[PET-MAD-S 1.6 (machine-learned potential)] SnC9Si2 [P-4m2], under uniaxial strain of +2.4% in the [110] direction: cell volume per atom = 8.7 A^3/atom
[vdW-DF-cx] Fe2NiSn3 [Cmmm]: cell volume per atom = 17.4 A^3/atom